When the gas-phase dissociative electron attachment e⁻ + AsH2(NHtBu) → AsH2⁻ + NHtBu is calculated with CCSD(T)//ωB97X-D3(BJ) (remark: not checked against measurements), the 0 K thermochemical threshold energy is 1.30 eV.

When a free-standing [110] NW (diameter 0.45 nm) of cubic Nb (Im-3m, no. 229) (4 atoms per unit cell, T = 300 K, transport along the wire axis) is calculated with PBEsol on rescaled r²SCAN geometries (remark: not checked against measurements; the k-mesh may miscount a channel; run without spin, though it may be magnetic), the ballistic conductance at -0.2 eV relative to the Fermi level is 5.58 G₀, the ballistic conductance at -0.1 eV relative to the Fermi level is 5.91 G₀, the ballistic conductance at +0.1 eV relative to the Fermi level is 4.26 G₀ and the ballistic conductance at +0.2 eV relative to the Fermi level is 3.91 G₀.

We ran scalar-relativistic PBE0 on the O–Co pair (neutral atoms, isolated) (lowest-lying state found, measured from the free-atom dissociation limit) (remark: not checked against measurements) and found that its interaction energy at a separation of 0.125 Å is 10449.9 eV, its interaction energy at a separation of 0.15 Å is 7559.1 eV, its interaction energy at a separation of 0.2 Å is 4285.7 eV, its interaction energy at a separation of 0.25 Å is 2647.7 eV, its interaction energy at a separation of 0.3 Å is 1756.7 eV and its interaction energy at a separation of 0.35 Å is 1224.7 eV.

When an isolated pair of neutral C and Pt atoms (lowest electronic state found, relative to the separate atoms) is calculated with scalar-relativistic PBE0 (remark: not checked against measurements; lacks spin-orbit coupling, which matters here), the interaction energy at a separation of 1.4 Å is -3.405 eV and the interaction energy at a separation of 1.5 Å is -5.317 eV.